Calculated properties

Calculations on the Rh/TiN/Rh via interface, fcc Rh(111) on both sides, with 3 atomic planes of N-terminated rock-salt TiN(111) (listed from the bottom up, matched at 9:7:9 surface cells, strained by up to 1.2%, each crystal's close-packed rows turned from the last one's by 19° then 19°, the two leads aligned) with PBEsol (remark: the same calculation in r2SCAN missed its lab check; an idealized interface) yield a work of adhesion of the interface between the lower Rh and the TiN layer of 3.05 J m⁻².
Calculations on the N-terminated rock-salt TaN(111) / hcp Ru(0001) junction (listed from the bottom up, matched at 3:4 surface cells, strained by up to 0.2%, each crystal's close-packed rows turned from the last one's by 30°) with RPBE (remark: the same calculation in r2SCAN missed its lab check; an idealized interface; a layer is distorted or partly rebuilt; counted to the lower form of the bare face) yield a work of adhesion (W_adh) between the lower TaN slab and the upper ruthenium slab of 2.06 J m⁻².